When Mg2Zr5O12 [P-1] is calculated with r²SCAN, at 0 K, by one route, the Psp is 0 μC/cm2. When SrBiO3 [P21/c] is calculated with r²SCAN, at 0 K, by one route, the Psp is 0 μC/cm2. We ran r²SCAN, at 0 K, by one route on CsBiO₂ [C2/c, monoclinic] and found that its Psp is 0 μC/cm2. We ran r²SCAN, at 0 K, by one route on Bi₃SbO₇ [P-1, triclinic] and found that its Psp is 0 μC/cm2. We ran r²SCAN, at 0 K, by one route on kyawthuite (BiSbO₄) and found that its Psp is 0 μC/cm2.